Simulation summary

We ran r2SCAN+rVV10//rev-vdW-DF2 on Hf(N(CH3)2)4(NH) adsorbed on Hf/N-terminated HfN(100) (remark: the same calculation in rev-vdW-DF2 missed its lab check; the program warned about an electronic state) and found that its E$_{form}$ using solid Hf and CH$_{4}$, NH$_{3}$ and H$_{2}$ gases as references is 0.48 eV. When CH2C(C)CH adsorbed on Ru(0001) precovered with 3.9 CN per nm² (1.02 nm² cell) is calculated with RPBE//rev-vdW-DF2 (remark: the same calculation in rev-vdW-DF2 missed its lab check on clean surfaces), the formation energy with CH$_{4}$(g) and H$_{2}$(g) as reference states is 6.07 eV and the ΔE$_{ads}$ relative to the clean surface (positive = weaker adsorption) is 0.66 eV. We ran rev-vdW-DF2 on Co(CH3CH(CH2)NC(CH3)NCH(CH3)CH3)(iPr-amd) adsorbed on Co/Si-terminated CoSi(100) (iPr-amd: N,N'-diisopropylacetamidinate) (remark: this method missed its lab check) and found that its E$_{form}$ using solid Co and CH$_{4}$, NH$_{3}$ and H$_{2}$ gases as references is 10.97 eV. We ran HISS on H_i point defect near the interface of a-HfO$_{2}$ on a-SiO$_{2}$ (5.5 Å into the amorphous HfO2 from interface 2, bonded to 1 O at charge +2, bonded to 3 Hf at charge -1, Fermi level at the VBM of amorphous HfO2, against H2 molecules) (remark: one site in one model; a charge may be bound only by the small cell; not checked against measurements) and found that its defect formation energy in charge state +2 is -4.32 eV. We ran optB88-vdW//rev-vdW-DF2 on the Pt(CH$_{3}$)(CO)/Pt(111) adsorption system (remark: the same calculation in rev-vdW-DF2 missed its lab check) and found that its E$_{form}$ using solid Pt and CH$_{4}$, H$_{2}$O and H$_{2}$ gases as references is 1.86 eV. When adsorbed BC on Al-terminated RuAl(100) is calculated with rev-vdW-DF2 (remark: this method missed its lab check), the formation energy w.r.t. BH$_{3}$(g) + CH$_{4}$(g) + H$_{2}$(g) is 1.78 eV. We ran rev-vdW-DF2 on CH2C(O)O adsorbed on Rh(211) (remark: this method missed its lab check) and found that its formation energy w.r.t. CH$_{4}$(g) + H$_{2}$O(g) + H$_{2}$(g) is 1.88 eV. We ran r2SCAN+rVV10//rev-vdW-DF2 on TiCp(NH) adsorbed on N/Ti-terminated TiN(100) (remark: the same calculation in rev-vdW-DF2 missed its lab check) and found that its E$_{form}$ using solid Ti and CH$_{4}$, NH$_{3}$ and H$_{2}$ gases as references is 3.91 eV. When adsorbed CHCC on Si-terminated TaSi$_{2}$(10-12) is calculated with optB88-vdW//rev-vdW-DF2 (remark: the same calculation in rev-vdW-DF2 missed its lab check; the surface itself rearranges), the formation energy with CH$_{4}$(g) and H$_{2}$(g) as reference states is 3.57 eV. We ran r2SCAN+rVV10//rev-vdW-DF2 on CH2CH2CH2C adsorbed on Ir(211) (remark: the same calculation in rev-vdW-DF2 missed its lab check) and found that its formation energy with CH$_{4}$(g) and H$_{2}$(g) as reference states is 2.02 eV. We ran HSE06 (relaxed in HSE06) on substitutional F on the O site in amorphous In-Ga-O (In:Ga = 1:1) (at an O site originally bonded to Ga at 1.82 Å, Ga at 2.01 Å, In at 2.16 Å, In at 2.20 Å, Fermi level at the conduction band minimum, against ½F2 and ½O2) (remark: a learned potential made the glass; not checked against measurements; one site in one model) and found that its formation energy in charge state +1 is -0.86 eV and its formation energy in charge state -1 is 1.08 eV. When SiH3SiH2SiH2 adsorbed on Ni/Si-terminated NiSi(010) (axes b < a < c) is calculated with rev-vdW-DF2 (remark: this method missed its lab check), the formation energy with SiH$_{4}$(g) and H$_{2}$(g) as reference states is -1.61 eV. When interstitial H near the interface of Al2O3 on 4H-SiC(0001) (2.5 Å into the 4H-SiC from interface 1, the Si face, (0001), of 4H-SiC against Al2O3, bonded to 1 C + 1 Si at charge +1, bonded to 3 Si at charge -1, Fermi level at the VBM of 4H-SiC, against H2 molecules) is calculated with HISS (remark: one site in one model; not checked against measurements), the defect formation energy in charge state 0 is 3.15 eV and the defect formation energy in charge state -1 is 4.74 eV. When adsorbed CH$_{3}$NC on Si-terminated Mo$_{5}$Si$_{3}$(110) is calculated with optB88-vdW//rev-vdW-DF2 (remark: the same calculation in rev-vdW-DF2 missed its lab check), the formation energy w.r.t. CH$_{4}$(g) + NH$_{3}$(g) + H$_{2}$(g) is 2.35 eV. When oxygen vacancy near the a-ZrO$_{2}$/a-Al$_{2}$O$_{3}$ interface (0.3 Å into the amorphous Al2O3 from interface 2, at a site bonded to 1 Al + 2 Zr, Fermi level at the VBM of amorphous ZrO2, against O2 molecules) is calculated with HISS (remark: one site in one model; the defect moves or rebonds away from this site; not converged with the cell's size; a lower structure may be missing; not checked against measurements), the defect formation energy in charge state +2 is -3.93 eV. We ran HISS on chlorine incorporated in place of oxygen in a low-density amorphous InGaZnO$_{4}$ network (mass density 5.24 g/cm³) (at an O site originally bonded to Zn at 1.99 Å, Zn at 2.00 Å, In at 2.05 Å, In at 2.16 Å, Fermi level at the conduction band minimum, against ½Cl2 and ½O2) (remark: a learned potential made the glass; not checked against measurements; one site in one model; includes a lasting rearrangement of the glass) and found that its formation energy in charge state +1 is 1.77 eV. We ran r²SCAN on H_i point defect near the interface of a-Al$_{2}$O$_{3}$ on a-InGa$_{3}$Zn$_{2}$O$_{8}$ (0.6 Å into the amorphous InGa3Zn2O8 from interface 1, bonded to 1 O at charge +1, bonded to 1 Ga + 1 Zn at charge -1, Fermi level at the VBM of amorphous InGa3Zn2O8, against H2 molecules) (remark: one site in one model; its depth differs with its charge; not checked against measurements) and found that its defect formation energy in charge state -1 is 2.99 eV. When cyclo[CCHCH(O)CHCHCH] adsorbed on W(110) is calculated with RPBE//rev-vdW-DF2 (remark: the same calculation in rev-vdW-DF2 missed its lab check), the formation energy w.r.t. H$_{2}$O(g) + CH$_{4}$(g) + H$_{2}$(g) is 6.64 eV. We ran r²SCAN on oxygen vacancy near the a-Al$_{2}$O$_{3}$/a-InGaZn$_{4}$O$_{7}$ interface (0.4 Å into the amorphous Al2O3 from interface 2, at a site bonded to 2 Al + 1 In, Fermi level at the VBM of amorphous InGaZn4O7, against O2 molecules) (remark: one site in one model; not checked against measurements) and found that its defect formation energy in charge state +1 is 4.12 eV and its defect formation energy in charge state 0 is 5.50 eV. When Ta(NH3)Cp(CO) adsorbed on N-terminated ε-TaN(10-11) is calculated with r2SCAN+rVV10//rev-vdW-DF2 (remark: the same calculation in rev-vdW-DF2 missed its lab check), the ΔE$_{f}$ (vs. Ta(s), CH$_{4}$(g), H$_{2}$O(g), NH$_{3}$(g), H$_{2}$(g)) is 3.39 eV. When SiHN(CH3)2 adsorbed on Si-terminated ZrSi2(021) (axes c < a < b) is calculated with optB88-vdW//rev-vdW-DF2 (remark: the same calculation in rev-vdW-DF2 missed its lab check), the ΔE$_{f}$ [CH$_{4}$(g)/NH$_{3}$(g)/SiH$_{4}$(g)/H$_{2}$(g) reference] is 0.56 eV. We ran rev-vdW-DF2 on CH3N(CH2)CH3 adsorbed on Al/Sc-terminated Al3Sc(111) (remark: this method missed its lab check) and found that its formation energy w.r.t. CH$_{4}$(g) + NH$_{3}$(g) + H$_{2}$(g) is 2.02 eV. When adsorbed BBB on Si-terminated NiSi$_{2}$(111) is calculated with RPBE//rev-vdW-DF2 (remark: the same calculation in rev-vdW-DF2 missed its lab check; the surface itself rearranges), the formation energy with BH$_{3}$(g) and H$_{2}$(g) as reference states is 0.00 eV. When RuH(PF3)2 adsorbed on Ru/Si-terminated CsCl-type RuSi(110) is calculated with rev-vdW-DF2 (remark: this method missed its lab check), the E$_{form}$ using solid Ru and HF, PH$_{3}$ and H$_{2}$ gases as references is -4.98 eV. When SiI$_{3}$/δ-Ni$_{2}$Si(100) (Ni-terminated, axes b < a < c) is calculated with optB88-vdW//rev-vdW-DF2 (remark: the same calculation in rev-vdW-DF2 missed its lab check; some starts fell apart, so it may be short-lived), the formation energy w.r.t. HI(g) + SiH$_{4}$(g) + H$_{2}$(g) is -4.78 eV. When interstitial F in amorphous Ga2O3 (at a site where it rests at charge -1 as a fluoride ion, with F bonded to Ga at 1.95 Å, Ga at 2.00 Å, Fermi level at the conduction band minimum, against ½F2) is calculated with HSE06 (relaxed in HSE06) (remark: a learned potential made the glass; not checked against measurements; one site in one model; includes a lasting rearrangement of the glass), the formation energy in charge state -1 is -3.54 eV. We ran r2SCAN+rVV10//rev-vdW-DF2 on BHBr adsorbed on Mo(321) (remark: the same calculation in rev-vdW-DF2 missed its lab check; some starts fell apart, so it may be short-lived) and found that its formation energy w.r.t. BH$_{3}$(g) + HBr(g) + H$_{2}$(g) is -3.14 eV. When interstitial F in amorphous In-Zn oxide (In:Zn = 5:1) (at a site where it rests at charge -1 as a fluoride ion, with F bonded to In at 2.19 Å, In at 2.25 Å, In at 2.34 Å, Fermi level at the conduction band minimum, against ½F2) is calculated with HSE06 (relaxed in HSE06) (remark: a learned potential made the glass; not checked against measurements; one site in one model), the formation energy in charge state -1 is -2.64 eV. We ran optB88-vdW//rev-vdW-DF2 on PF on the Si-terminated IrSi(011) surface (axes b < a < c) (remark: the same calculation in rev-vdW-DF2 missed its lab check) and found that its formation energy w.r.t. HF(g) + PH$_{3}$(g) + H$_{2}$(g) is -1.53 eV. We ran rev-vdW-DF2 on the BHCl/Ni(111) adsorption system (remark: this method missed its lab check) and found that its formation energy w.r.t. BH$_{3}$(g) + HCl(g) + H$_{2}$(g) is -2.58 eV. When F on O's site in amorphous In-Zn oxide (In:Zn = 1:3) (at an O site originally bonded to Zn at 1.92 Å, Zn at 2.15 Å, In at 2.17 Å, In at 2.43 Å, Fermi level at the conduction band minimum, against ½F2 and ½O2) is calculated with HISS (remark: a learned potential made the glass; not checked against measurements; one site in one model), the formation energy in charge state +1 is -1.01 eV. We ran r2SCAN+rVV10//rev-vdW-DF2 on C$_{2}$H$_{5}$ on Si-terminated RhSi(011) in the MnP structure, indexed with b < a < c (remark: the same calculation in rev-vdW-DF2 missed its lab check) and found that its formation energy with CH$_{4}$(g) and H$_{2}$(g) as reference states is 0.45 eV.